Computed values

1. bare Ru(0001) surface, Zn atom (bonded to 3 Ru of the surface) of the adsorbed product of the step ZnEt* → Zn* + Et* (earlier: ZnEt2 dissociates at its bond to Et), adsorbate coverage of 0.99 per nm²: r2SCAN+rVV10 (remark: the product may have lower forms) distance from Zn to the nearest surface Ru atom 2.52 Å, d_max(Zn–Ru_surf) 2.56 Å, perpendicular height above the outermost heavy atom of the adsorbate-free substrate 2.0 Å